Task: estimate the MACE-MPA-0 (machine-learned potential) result for ThP2C (space group #166).
Answer: frequency of the lowest Γ-point optical mode (negative values denote imaginary frequencies) -314.9 1/cm

Q: What does DFT-PBEsol give for Ga2B2N3P (space group P3m1)?
A: The V/N is 10.1 Å³ per atom.

Q: What does DFT-PBEsol give for GaAl3N4 (space group #215) (+0.8% biaxial strain in the (001) plane)?
A: The V/N is 10.8 Å³ per atom.

Task: estimate the PET-OMat-S (machine-learned potential) result for Pd3In2 (space group R-3m) (remark: without LO-TO splitting).
Answer: highest Γ-point phonon frequency 181 1/cm

Task: estimate the DFT-PBE result for TiSiC2 (space group R3m) (remark: without LO-TO splitting).
Answer: highest Γ-point phonon frequency 866 1/cm

Q: What does DFT-PBE give for MgPt2 (space group Fd-3m)?
A: The V/N is 17.6 Å³ per atom.

Task: estimate the PET-OMat-S (machine-learned potential) result for SnSi6C7 (space group #119) (-2% biaxial strain in the (001) plane).
Answer: V/N 10.9 Å³ per atom

Task: estimate the DFT-PBE result for InAlPAs (space group #156).
Answer: ΔE_f -0.35 eV/atom

Q: What does PET-OMat-S (machine-learned potential) give for InAl2Sb2As (space group P3m1) (remark: without LO-TO splitting)?
A: The highest Γ-point phonon frequency is 341 1/cm.

Task: estimate the rVV10 result for WPtSe4 (space group #10) (at 0.5 GPa).
Answer: V/N 22.3 Å³ per atom

Task: estimate the DFT-PBE result for Al2AsSb (space group #160) (+1% uniaxial strain along [11-20]) (remark: without LO-TO splitting).
Answer: highest Γ-point phonon frequency 345 1/cm

Task: estimate the Tersoff (force field) result for GeSi9 (space group #160) (+2% uniaxial strain along [1-100]).
Answer: V/N 20.5 Å³ per atom

Q: What does DFT-PBE give for K4OI2 (space group I4/mmm) (+1% biaxial strain in the (100) plane)?
A: The length of lattice vector c is 17.91 Å, the density is 2.736 g/cm³, the ⟨d_NN⟩ is 2.947 Å, the minimum first-shell distance around I is 3.716 Å, the longest I bond length in the first coordination shell is 3.800 Å and the ε_⊥ (normal to the (100) plane) is -0.450 %.

Task: estimate the MACE-MPA-0 (machine-learned potential) result for W2MoO9 (space group P4/mmm).
Answer: V/N 14.4 Å³ per atom

Task: estimate the DFT-PBE result for PtCoNi2 (space group #160).
Answer: ΔE_f 0.03 eV/atom

Q: What does DFT-r2SCAN give for Ba2CaSn3O9 (space group #164) (on the lattice of Ba2CaTi3O9)?
A: The ⟨d_NN⟩ is 2.131 Å and the average distance from the Sn site to its 6 nearest neighbors is 1.975 Å.